Calculated properties

Formula, Space group, System, Theory, Remark, Substitution energy [eV]
hexagonal CuY3Mg3Si2, "P-62m, No. 189", "lanthanum on the yttrium site, 1 in 9", r²SCAN, -, 0.33
HfSn2SiO8, I-4m2, "Ga substituting for Si, 1 in 4", PET-OMat-S (machine-learned potential), -, 4.30
tetragonal HgBeS2, "I-42d, No. 122", "silver on the beryllium site, 1 in 8", PET-OMat-S (machine-learned potential), -, 2.64
triclinic GaIn5P6, "P1, No. 1", "silicon on the phosphorus site (site 2 of 3), 1 in 18", HSE, doubtful: it includes the strain energy of another functional's geometry, 2.24
trigonal S, "P32, No. 145", "substitutional platinum impurity (site 1 of 2), 1 in 27", SevenNet-l3i5+D3(BJ) (machine-learned potential), -, 0.63
hexagonal VNbTa2N4, "P-6m2, No. 187", "iron on the vanadium site, 1 in 4", WC, doubtful: it includes the strain energy of another functional's geometry, 2.94
L10 IrNb, -, "antimony on the iridium site, 1 in 16", HSE, doubtful: it includes the strain energy of another functional's geometry, 0.26
chalcopyrite-type CuPN2, -, "beryllium on the copper site, 1 in 8", HSE, doubtful: it includes the strain energy of another functional's geometry, 1.45
trigonal Nb2ZrHf2S10, "P3m1, No. 156", "vanadium on the niobium site (site 1 of 2), 1 in 6", rVV10, -, 0.53
HfCuAl5, P4/mmm, "Zn substituting for Cu, 1 in 4", HSE, -, 1.13
hexagonal Ga3Cu2Ca, "P6/mmm, No. 191", "gold on the copper site, 1 in 12", DFT-LDA, doubtful: it includes the strain energy of another functional's geometry, -0.34
Zr3V3C, Fd-3m, "B substituting for C, 1 in 4", vdW-DF2, doubtful: it includes the strain energy of another functional's geometry, 1.14
Sc2In3GaN6, Cm, "O substituting for N (site 6 of 6), 1 in 24", DFT-LDA, doubtful: it includes the strain energy of another functional's geometry, -2.05
orthorhombic Zn2MgO3, "Amm2, No. 38", "manganese on the zinc site (site 3 of 4), 1 in 8", r²SCAN+rVV10, -, -0.50
chalcopyrite AlCuTe2, -, "tin on the tellurium site, 1 in 16", SCAN, doubtful: it includes the strain energy of another functional's geometry, 2.09
WZnAl2, I-4m2, "Ta substituting for W, 1 in 9", GGA-PBEsol, -, -0.29
hexagonal Sn4Hf5, "P63/mcm, No. 193", "antimony on the tin site (8-fold site), 1 in 16", GGA-PBEsol, -, -0.31
tetragonal TaCu2LiSe4, "P-42m, No. 111", "tungsten on the tantalum site, 1 in 4", HSE, doubtful: it includes the strain energy of another functional's geometry, 2.68
monoclinic Al2In3P5, "C2/m, No. 12", "cadmium on the aluminum site, 1 in 6", DFT-LDA, doubtful: it includes the strain energy of another functional's geometry, 1.19
rhombohedral TaS2, "R-3m, No. 166", "tellurium on the sulfur site (site 2 of 2), 1 in 16", rVV10, -, 1.53
monoclinic Mo2Nb2S3Se5, "Cm, No. 8", "arsenic on the selenium site (site 1 of 5), 1 in 15", TM, doubtful: it includes the strain energy of another functional's geometry, 1.49
RbAlPH, P63mc, "As substituting for P, 1 in 18", GGA-PBEsol, -, 0.13
tetragonal Bi2CdMgLi2, "P-4m2, No. 115", "beryllium on the magnesium site, 1 in 4", AM05, doubtful: it includes the strain energy of another functional's geometry, 1.55
chalcopyrite ZnSiAs2, I-42d, "Hg substituting for Zn, 1 in 16", PET-MAD-S 1.6 (machine-learned potential), -, 1.04